A (0001) film of Fe2Al (about 10 Å thick ({111} on the underlying cubic axes), with Cr for the outermost Fe) was studied in HSE, where its net magnetic moment equals 1.98 μB/atom.

Within HSE, the (0 0 1) LuBiO₄ surface (P2/c) (10.8 Å thick film) (remark: doubtful) is found to have a surface energy of 1.00 J/m2.

Within HSEsol, the (1 0 0) NaAcPb₂S₄ surface (I4/mmm) (8.9 Å thick film) is found to have an electron affinity of 3.06 eV.

YNbN₂ (Pnma) was studied in SevenNet-0 (machine-learned potential), where its shear modulus (Hill average) equals 68.79 GPa, its Young's modulus (Hill average) equals 182.2 GPa, its Poisson's ratio (Hill average) equals 0.324, its longitudinal speed of sound in a polycrystal equals 6.252 km/s, its transverse speed of sound in a polycrystal equals 3.188 km/s and its elastic Debye temperature equals 453.8 K.

The point defect Cd_In (site 3 of 3) in In₃Ga₃AlP₇ (R3m) (sublattice concentration 1/9) was studied in r²SCAN (remark: doubtful: the moment doesn't fit the electron count, so bands are partly filled on this k-mesh), where its net spin moment of the cell equals 0.547 μB and its largest spin moment on one atom equals 0.058 μB.

MoPt2-type WPt₂ was studied in BEEF-vdW, where its density of states within about 0.4 eV of the Fermi level equals 0.548 states/eV per atom.

Mg2BrI3 (Pm) was studied in r2SCAN+D3(BJ), where its formation energy equals -1.57 eV/atom.

Within HSE06+D3(BJ), a sheet of In3Ga5Se4S4 (Pm) (1 layer) is found to have a mean electron effective mass of 0.25 m_e.

The point defect I_Se in MgAl₂Se₄ (I4̄) (sublattice concentration 1/20) was studied in HSE, where its calculated widest gap near the Fermi level equals 3.467 eV and its calculated gap between filled and empty levels equals 0.000 eV.

The neutral point defect Nb_Ta (site 2 of 2) in Ta₂NbV₂N₅ (P3m1) (40 atoms/cell) was studied in r²SCAN, where its mean outward shift of the defect site's first shell of neighbours equals 0.011 Å and its largest shift of a host atom equals 0.012 Å.

Within GGA-PBEsol, Ba₃Ga₄Si₂ (C2/m) (remark: without LO-TO splitting) is found to have a highest zone-center phonon frequency of 323 cm-1.

The (001) surface of Fe2Pd6Cu (Fmmm) (11.6 Å film) was studied in GGA-PBEsol, where its density of states within about 0.2 eV of the Fermi level equals 0.787 states/eV per atom, its spin polarisation near the Fermi level equals -61.87 % and its largest spin moment on one atom equals 3.378 μB.

Na₂LiRhH₆ (P3̄m1) was studied in DD-PBE0, where its calculated widest gap near the Fermi level equals 5.261 eV and its calculated gap between filled and empty levels equals 5.261 eV.

LaY₃Te₄O₄ (C2) was studied in r²SCAN, where its density equals 6.295 g/cm³, its mean distance to the nearest neighbour equals 2.473 Å, its lattice constant a equals 6.192 Å, its lattice constant b equals 13.52 Å, its lattice constant c equals 6.177 Å and its β of the conventional cell equals 90.39 °.

the (1 0 0) ordered Sr₀.₈Ca₀.₂S surface (I4/mmm) (4.2 Å thick film) was studied in r²SCAN, where its calculated smallest direct gap equals 3.215 eV.

the (0 1 0) Mg₂ZnO₃ surface (Cmmm) (12.7 Å thick film) was studied in r²SCAN, where its surface energy equals 0.97 J/m2.

The (10-10) surface of Ti6In2N (P-3m1) (10.2 Å film) was studied in GGA-PBEsol, where its work function equals 4.20 eV.

Within GGA-PBEsol, the (101̄0) NbMnAs surface (P6̄2m) (5.6 Å thick film) (remark: not the ground state) is found to have a work function of 4.06 eV.

Within r²SCAN, TiNbWN₃ (P3m1) is found to have a density of states within about 0.4 eV of the Fermi level of 0.275 states/eV per atom.

the (0 1 0) GaAl₃N₂P₂ surface (Cm) (8.6 Å thick film) was studied in GGA-PBEsol, where its ionization energy equals 5.02 eV.

Hf₄S₄Se₃Te (P3m1) was studied in r2SCAN+D3(BJ), where its lattice constant a equals 3.710 Å and its lattice constant c equals 24.55 Å.

The (100) surface of Hf2PdGe2 (P4/mbm) (13.1 Å film) was studied in LDA, where its calculated band gap equals 0.00 eV.

The neutral point defect Gaᵢ in Sr₂IrCu₃Ga₄ (P4̄m2) (30 atoms/cell) was studied in LDA, where its density of states within about 0.4 eV of the Fermi level equals 0.435 states/eV per atom.

Within HSE, a neutral S vacancy in BaCu3S3 (R-3) (28-atom cell, from the pure elements) (remark: doubtful: it includes the strain energy of another functional's geometry) is found to have a formation energy of 0.47 eV.

Within vdW-DF2, the point defect Pd_Au in Mg₄AuZn₃ (R3̄m) (sublattice concentration 1/4) is found to have a density of states within about 0.4 eV of the Fermi level of 0.335 states/eV per atom.

Within GGA-PBEsol, the (1 0 0) BaMgPtGe₂ surface (I4̄m2) (6.6 Å thick film) is found to have a work function of 3.43 eV.

V substituting for Cr in Sc2CrIr5B2 (P4/mbm) (1 in 4) was studied in GGA-PBEsol, where its density of states within about 0.4 eV of the Fermi level equals 0.489 states/eV per atom, its spin polarisation near the Fermi level equals 46.79 % and its largest spin moment on one atom equals 2.539 μB.

The neutral point defect V_Ir (site 1 of 3) in YIr₃ (C2/m) (Y-rich limit, 36-atom supercell) was studied in r²SCAN, where its formation energy equals 1.03 eV.

Within MACE-MPA-0 (machine-learned potential), the (0 1 0) BaAgSbSe₃ surface (P2₁/m) (10.6 Å thick film) is found to have a surface energy of 0.42 J/m2.

Within N12-SX, the (1 1 0) TiRhAs surface (F4̄3m) (8.2 Å thick film) is found to have a calculated smallest direct gap of 0.645 eV.

The point defect Si_N (site 2 of 4) in AlB₂N₂P (P3m1) (doped with 6.25% silicon) was studied in LDA, where its density of states within about 0.4 eV of the Fermi level equals 0.091 states/eV per atom.

Within GGA-PBEsol, the neutral point defect Pt_Ga in Mg₄Pt₂GaSi (P6̄m2) (32-atom supercell, referenced to the pure elements) (remark: doubtful) is found to have a formation energy of 1.12 eV.